First-principles data

AcCN2F [P21/m, No. 11], (010) facet, slab thickness = 10.3 Å by SevenNet-0 (machine-learned potential) -> surface energy per unit area 0.56 J m⁻²
Mg2Pb2Se3Te [P1], (010) surface, 8.3 Å film by DFT (PBEsol) -> calculated minimum direct band gap 1.436 eV
Al3Ga5As8 [R3m, No. 160], neutral Al(As) (site 6 of 8), periodic cell with 48 atoms by r2SCAN meta-GGA -> average outward breathing displacement of the defect's nearest neighbours 0.076 angstrom, maximum host-atom displacement 0.101 angstrom
MgK2H4 [I4/mmm, No. 139] by r2SCAN meta-GGA -> calculated minimum direct band gap 4.389 eV
Si3As4 [P-43m], neutral Si vacancy, 28-atom cell, As-rich by r2SCAN meta-GGA -> defect formation enthalpy ΔHf 1.01 eV
Ra2NaO6At [Fm-3m, No. 225], neutral Va(O), relative to the pure elements, supercell of 30 atoms by r2SCAN+D3(BJ)-ATM -> defect formation enthalpy ΔHf 2.13 eV
NiPt3Co4 [Immm, No. 71], (010) facet, slab thickness = 7.5 Å by HSE06 hybrid DFT (remark: doubtful: the cells may be in different spin or electronic states, so their differences needn't come from the stated change) -> DOS within ~0.2 eV of EF 0.234 states/eV per atom, spin polarisation near the Fermi level -5.54 %, largest local spin magnetic moment μ_spin 2.434 Bohr magnetons
Zn3Ni2Hf2 [C2/m, No. 12], (001) facet, slab thickness = 11.6 Å by TASK -> DOS within ~0.2 eV of EF 0.453 states/eV per atom